| formula | space group | system | method | remark | result |
|---|---|---|---|---|---|
| cobalt oxyfluoride | P41212 | UUDD spin arrangement | LDA | - | total magnetic moment per atom 0.0 Bohr magnetons per atom |
| Pd3Co4Ni | Pm | - | r²SCAN | - | total magnetic moment per atom 1.2 Bohr magnetons per atom |
| ZrPtS4 | P2/m | - | TASK | doubtful | hole conductivity effective mass (directional harmonic mean) 0.705 m_0 |
| Co3Ni5 | P4/mmm | - | EAM (force field) | - | bulk modulus B0 180 GPa |
| In2TeSe | Fmmm | - | mBJ | - | hole conductivity effective mass (directional harmonic mean) 0.362 m_0 |
| Sc5Bi4S | I4/mmm | at the lattice parameters of Sc5Sb4S | PBEsol | - | calculated VBM–CBM gap 0.0 eV |
| WMo2Ru3 | P-6m2 | - | PBEsol | - | formation energy 0.1 eV atom⁻¹ |
| MAX-phase Ti2GaC | - | - | LAK | - | density of states within about 0.2 eV of the Fermi energy 0.315 states/eV per atom |
| terbium oxytelluride | I4/mmm | - | LDA | - | total magnetic moment per atom 2.4 Bohr magnetons per atom |
| RbKLiSb | P-6m2 | - | SevenNet-l3i5 (machine-learned potential) | - | elastic stiffness c44 9.30 GPa; ν (Hill average) 0.277; aggregate compressional wave velocity VP 3.031 km s⁻¹; speed of sound (shear waves, polycrystal) 1.683 km s⁻¹; elastic Debye temperature θD 168.4 K |
| KGaBr6 | P1 | at the lattice parameters of RbGaBr6 | GW (G0W0 from r²SCAN) | - | calculated Eg (direct) 5.186 eV |
| TiW4 | I4/m | - | HSE06 | - | density of states within about 0.2 eV of the Fermi energy 0.486 states/eV per atom |